Simulation summary

Sr2Cu6As5 (I4/mmm), (101) surface, 12.4 Å film / r²SCAN / calculated band gap: 0.0 eV
tetragonal Ag$_{4}$TeSe$_{5}$ (110) (I4/m, tetragonal), 18.5 Å film / HSE / calculated band gap: 0.0 eV